clean (-111) face of HfO2 in the monoclinic phase, C atom (in C9H24HfN3; bonded to 3 H and C; C-C 1.52 Å) of the adsorbed product of the step Hf(NEtMe)4 → Hf(NEtMe)3* + NEtMe*, coverage 0.76 per nm² / r²SCAN+rVV10 (remark: the product may have lower forms) / carbon–hydrogen bond length 1.09 Å / Δz above the uppermost heavy atom of the adsorbate-free surface 1.6 Å
dried amorphous SiO2, with strained, exposed Si and 1.4 free OH per nm², C atom (in C9H17N2Zr; bonded to 3 H and N; one of 4 alike) of reacted ZrCp(NMe2)3 (split into C9H17N2Zr (on O) and C2H6N (on Si)), coverage 0.69 per nm² / r²SCAN+rVV10 (remark: one small patch, and a learned potential made the glass; the surface is metastable, as it has a lower form; other products may be lower) / carbon–hydrogen bond length 1.10 Å / carbon–nitrogen bond length 1.45 Å / Δz above the uppermost heavy atom of the adsorbate-free surface 0.9 Å
adsorbate-free Ru(0001), C atom (bonded to 2 H, C and Al) of intact adsorbed AlEt3, coverage 0.99 per nm² / r²SCAN+rVV10 (remark: partly dissociated, with a bond stretched by over 18%) / carbon–hydrogen bond length 1.10 Å / bond length d(C-C) 1.53 Å / carbon–aluminum bond length 1.98 Å / Δz above the uppermost heavy atom of the adsorbate-free surface 3.7 Å
bare Si(100), with buckled dimers (p(2×2)), C atom (bonded to H and 2 C; one of 2 alike) of intact adsorbed Pt(MeCp)Me3, coverage 0.85 per nm² / r²SCAN+rVV10 (remark: partly dissociated, with a bond stretched by over 18%; at best metastable, as a reacted form is lower) / carbon–hydrogen bond length 1.08 Å / length of the shortest carbon–carbon bond 1.37 Å / C-C bond length (max) 1.47 Å / Δz above the uppermost heavy atom of the adsorbate-free surface 2.1 Å
Al2O3(0001) (α phase, clean surface), C atom (in C2H7OSi; bonded to 3 H and Si; one of 2 alike) of reacted SiMe3(OH) (split into C2H7OSi (on Al and O) and CH3 (on Al)), coverage 0.73 per nm² / r²SCAN+rVV10 (remark: other products may be lower) / carbon–hydrogen bond length 1.09 Å / carbon–silicon bond length 1.85 Å / Δz above the uppermost heavy atom of the adsorbate-free surface 2.7 Å
adsorbate-free Mo(110), C atom (bonded to H, 2 C and Ru; one of 4 alike) of intact adsorbed Ru(EtCp)2, coverage 0.89 per nm² / r²SCAN+rVV10 (remark: partly dissociated, with a bond stretched by over 18%) / carbon–hydrogen bond length 1.08 Å / length of the shortest carbon–carbon bond 1.41 Å / C-C bond length (max) 1.43 Å / carbon–ruthenium bond length 2.17 Å / Δz above the uppermost heavy atom of the adsorbate-free surface 3.8 Å